## amorphous Fe79P16Si5
r2SCAN results
remark: a learned potential made the glass
harmonic heat capacity (500 K): 0.476 J/(g K)
harmonic heat capacity (600 K): 0.481 J/(g K)